Task: estimate the optB88-vdW//rev-vdW-DF2 result for the reaction AlH3Cl* → AlH2Cl* + H* on Al/Ni-terminated NiAl(110) (remark: the same calculation in rev-vdW-DF2 missed its lab check).
Answer: activation barrier from the adsorbed reactant 0.06 eV